First-principles data

formula; space group; method; computed band gap [eV]
Ti4Ru3Cu; Fmmm; BEEF-vdW; 0.00
MgHf3N4; Pm-3m; HSE06; 0.00